{"compound": "MnAu6Al2", "space_group": "P-62m, hexagonal", "method": "r2SCAN meta-GGA", "density [g/cm³]": 14.36, "energy above competing phases [meV/atom]": 87, "cohesive energy [eV/atom]": 3.67, "states at Fermi level [per eV per atom]": 0.21}
{"compound": "Ti3Al7", "space_group": "P-4m2", "method": "r2SCAN meta-GGA", "bulk modulus [GPa]": 117}
{"compound": "LiCo2O4 spinel", "method": "r2SCAN meta-GGA", "shear modulus [GPa]": 55, "Young's modulus [GPa]": 148}
{"compound": "Ca2InGaO5", "space_group": "Ima2, orthorhombic", "method": "r2SCAN meta-GGA", "magnetic moment [μB per atom]": 0.0}